{"formula": "Ba3SrNb2O9", "sg": "P-3m1", "case": "Pt_Nb center, sublattice concentration 1/4", "xc": "SCAN+rVV10", "remark": "doubtful: it includes the strain energy of another functional's geometry", "ΔE_sub [eV]": 8.8}
{"formula": "SrRuGa", "case": "(101)-cut slab, thickness ≈ 8 Å, indices referred to the ordered cell, Sn substituted for the outermost Ga", "xc": "LDA", "N(E) within ~0.2 eV of EF [states/eV per atom]": 0.969}
{"formula": "Y2Sc2CSb2", "sg": "I4/mmm", "case": "neutral Sb_Y center, 35-atom simulation cell", "xc": "LDA", "N(E) within ~0.4 eV of EF [states/eV per atom]": 0.684}
{"formula": "Mo2GaC", "case": "(10-10)-cut slab, ~8 Å thick", "xc": "HSE06", "N(E) within ~0.2 eV of EF [states/eV per atom]": 0.564}
{"formula": "Hf2IrSi2", "case": "(100)-cut slab, thickness ≈ 8 Å, indices referred to the ordered cell, Ru substituted for the outermost Ir", "xc": "r2SCAN", "E_vac − EF [eV]": 4.4}
{"formula": "LuScHfO5", "sg": "Cmc21", "case": "Cl_O center (site 2 of 5), sublattice concentration 1/20", "xc": "PBEsol", "total magnetization of the cell [μ_B]": 1, "largest atomic spin magnetic moment [μ_B]": 0.064}
{"formula": "Pb7S5Se2", "sg": "P-1", "xc": "SevenNet-l3i5 (machine-learned potential)", "remark": "without LO-TO splitting", "ω_max(Γ) [cm^-1]": 208}
{"formula": "PtIn2", "sg": "I4/mcm", "case": "(101) surface, 10.6 Å film", "xc": "HSEsol+SOC", "remark": "doubtful", "N(E) within ~0.2 eV of EF [states/eV per atom]": 0.384}
{"formula": "TaWS4", "sg": "Pmmn", "case": "neutral V_S center (next to 2 Ta and 1 W), 24-atom supercell, elemental reference states", "xc": "r2SCAN+D3(BJ)", "E_form [eV]": 3.4}
{"formula": "CsMgTlCl6(11-20) surface", "sg": "P312", "case": "9.9-Å-thick slab", "xc": "r2SCAN", "calculated bandgap energy [eV]": 2.1}
{"formula": "TlInF3", "sg": "I4/mmm", "xc": "LDA", "mh* (harmonic average over directions) [mₑ]": 3.140}
{"formula": "SrMg2In9", "sg": "P4/mmm", "case": "neutral Sr_Mg center, 24-atom supercell, elemental reference states", "xc": "r2SCAN", "E_form [eV]": -1.2}
{"formula": "Mg4Ag3Ge", "sg": "R-3m", "case": "neutral Ge vacancy, 32-atom cell, from the pure elements", "xc": "LDA", "remark": "doubtful: it includes the strain energy of another functional's geometry", "E_form [eV]": 0.9}
{"formula": "SrPO3F", "sg": "P21/c", "case": "H_F center, sublattice concentration 1/4", "xc": "r2SCANh", "calculated width of the largest electronic gap close to EF [eV]": 7.330, "calculated HOMO-LUMO energy gap ΔEHL [eV]": 7.330}
{"formula": "Zr2Ni2Au", "sg": "P4/mbm", "xc": "PBEsol", "lowest zone-centre optic mode frequency (negative when imaginary) [cm^-1]": 72.11}
{"formula": "Li2Cu2TeO6", "sg": "C2/m", "case": "Hg substituting for Li, 1 in 8", "xc": "MACE-MPA-0 (machine-learned potential)", "ΔE_sub [eV]": 3.8}
{"formula": "TiCo4Au", "sg": "F-43m", "xc": "PBEsol+DMFT", "largest paramagnetic-state d-shell local moment at long times [μ_B]": 0.664, "largest instantaneous d-shell moment m_inst [μ_B]": 1.629}
{"formula": "CsAgTeCl6(11-20) surface", "sg": "P312", "case": "6.9-Å-thick slab", "xc": "HISS", "calculated direct gap Eg,dir [eV]": 3.839}
{"formula": "Y3ScPt4Ag4", "sg": "Cm", "xc": "PET-MAD-S 1.6 (machine-learned potential)", "arithmetic mean of the Voigt and Reuss shear moduli [GPa]": 37.71, "Young's modulus (Voigt–Reuss–Hill average) [GPa]": 101.1, "highest zone-center phonon frequency of the computed cell [cm^-1]": 189.1, "VRH Poisson's ratio": 0.340, "longitudinal sound speed in the polycrystalline material [km s⁻¹]": 3.818, "transverse wave speed cT in a polycrystalline solid [km s⁻¹]": 1.879}
{"formula": "Ti2RhSi2", "sg": "C2/m", "case": "(001) surface, 7.9 Å film", "xc": "r2SCAN", "E_vac − EF [eV]": 3.9}
{"formula": "TiCoP(010) surface", "sg": "Pnma", "case": "5.3-Å-thick slab", "xc": "MS1", "E_vac − EF [eV]": 4.3}
{"formula": "Ba5Rh2Au", "sg": "Fmmm", "case": "neutral V_Rh center (site 2 of 2), 32-atom simulation cell", "xc": "LDA", "N(E) within ~0.4 eV of EF [states/eV per atom]": 0.654}
{"formula": "Y8P4Se3", "sg": "C2/m", "case": "neutral V_P center (site 2 of 3), 30-atom simulation cell", "xc": "LDA", "N(E) within ~0.4 eV of EF [states/eV per atom]": 0.452}
{"formula": "MgCd2S2Se", "sg": "Imm2", "case": "(100) surface, 6.2 Å film", "xc": "mTASK", "EA [eV]": 2.4}